trigonal O6Re2Tc in P-31m, trigonal, (11-21)-oriented surface by DFT (r2SCAN) → surface energy 1.73 J m⁻²
tetragonal CHfTi in P4/mmm, tetragonal, (110)-oriented surface by DFT (r2SCAN) → surface energy 1.71 J m⁻²
tetragonal CoHf2Mn in P4/mmm, tetragonal, (103)-oriented surface by DFT (r2SCAN) → surface energy 2.21 J m⁻²
tetragonal LaN2Ti in P4/nmm, tetragonal, (103)-oriented surface by DFT-PBEsol (remark: perhaps lowered by a distortion) → surface energy 1.26 J m⁻²